Simulation summary

C₂TaV [P6̄m2, #187], under uniaxial strain of +1% in the [0001] direction by GGA-PBE (remark: doubtful) => average electron speed at the Fermi level 3.404 10⁵ m/s
NbPdSe₆Ta, free-standing 2D crystal by GGA-PBE => density of states within about 0.2 eV of the Fermi energy 0.163 states/eV per atom